* (Ge2O)≡Sb in place of (Ge2O)≡Ge• near the HfO$_2$/Ge(001) interface, depth 0.3 Å in the Ge, lower (001) face against HfO$_2$, interface 2: HSE06 (remark: one site in one model; one charge is only metastable; this method missed its lab check) 0/-1 trap level above the germanium valence band edge 0.77 eV